Ac2ZrN2S2 [I4/mmm]
functional: r2SCAN shifted to the HSE06 gap
calculated optical absorption onset relative to E_g: 0.01 eV
direct absorption onset at α = 10 μm⁻¹: 3.20 eV
α at 589 nm (direct transitions only): 4.4 per μm
maximum theoretical PV efficiency for a 0.5-micrometer-thick absorber (direct absorption only): 24.2 %

Ag2 Br3 Rb1 [Cmcm]
functional: r2SCAN+rVV10
formation energy: -0.9 eV/atom

F8 Hg2 K1 Rh1 [P2/m]
functional: hybrid DFT (HSE06)
calculated bandgap: 2.6 eV

As1 P2 Sn3 [I4/mmm]
functional: DFT (r2SCAN)
bandgap calculated with spin–orbit coupling (SOC): 0.00 eV

Ba3 Np1 O9 U2 [P-3m1]
functional: r2SCAN+U
minimum Np–O interatomic distance: 2.22 Å
minimum U–O interatomic distance: 2.23 Å
minimum Ba–O interatomic distance: 3.13 Å

C1 F3 Li1 O3 S1 [P21/c]
functional: r2SCAN+rVV10 shifted to the HSE06 gap
direct absorption onset at α = 1 μm⁻¹: 9.21 eV
calculated optical absorption onset relative to E_g: 0.54 eV
direct absorption onset at α = 10 μm⁻¹: 9.65 eV
α at 589 nm (direct transitions only): 0.00 per μm
maximum theoretical PV efficiency for a 0.5-micrometer-thick absorber (direct absorption only): 0.0 %

Na2Cr2SiS6 [C2/m]
functional: DFT (r2SCAN)
electric field gradient (EFG) V_zz at sodium nuclei: -0.54 ×10²¹ V/m²
EFG asymmetry parameter η at the Na site: 0.07
abs(C_Q) for Na: 1.35 MHz
highest NQR transition frequency for Na: 0.677 MHz
electric field gradient (EFG) V_zz at chromium nuclei: 0.73 ×10²¹ V/m²
EFG asymmetry parameter η at the Cr site: 0.57

Co2 Cr1 Ru1 [P4/mmm]
functional: DFT (r2SCAN)
average Cr Bader charge: 0.77 e
average Co Bader charge: -0.10 e
average Ru Bader charge: -0.58 e